r2SCAN+rVV10 shifted to the HSE06 gap gives Rb$_{3}$LaSm$_{2}$S$_{6}$ (C2/m) a static refractive index n(0) of 2.15, an optical dielectric constant of 4.61, a refractive index at a wavelength of 589 nm of 2.25, a long-wavelength birefringence of 0.101, a Δn at 589 nm of 0.127 and an Abbe coefficient of 14.
r2SCAN+rVV10 shifted to the HSE06 gap gives K$_{2}$CaCdSb$_{2}$ (P$\bar{4}$m2) a static refractive index n(0) of 2.81, an optical dielectric constant of 7.87, a refractive index at a wavelength of 589 nm of 3.50, a long-wavelength birefringence of 0.080, a Δn at 589 nm of 0.163 and an E$_{onset}$ (direct absorption, α = 1/μm) of 1.44 eV.
r2SCAN+rVV10 shifted to the HSE06 gap predicts that C$_{6}$H$_{17}$NO$_{2}$P$_{2}$ (P$\bar{1}$) has a static refractive index n(0) of 1.63, an optical dielectric constant of 2.64, a refractive index at a wavelength of 589 nm of 1.64, a long-wavelength birefringence of 0.009, a Δn at 589 nm of 0.008 and an Abbe coefficient of 62.
r2SCAN+rVV10 shifted to the HSE06 gap gives KAg$_{2}$YCl$_{6}$ (R3) a static refractive index n(0) of 1.79, an optical dielectric constant of 3.20, a refractive index at a wavelength of 589 nm of 1.82, a long-wavelength birefringence of 0.002, a Δn at 589 nm of 0.002 and an Abbe coefficient of 34.